Computed values

We ran DFT (PBEsol) on a neutral Ge vacancy in 2H-SiGe (48-atom simulation cell, Ge-rich chemical potentials) (remark: doubtful: it includes the strain energy of another functional's geometry) and found that its defect formation energy is 3.48 eV.

We ran HSE06 hybrid DFT on an Ag2 O4 Sn1 Zn1(010) slab (space group C2/m) (8.0-Å-thick slab) (remark: doubtful: the step to a band edge, which was taken from another method's bands, may not hold here) and found that its computed smallest direct gap is 1.039 eV.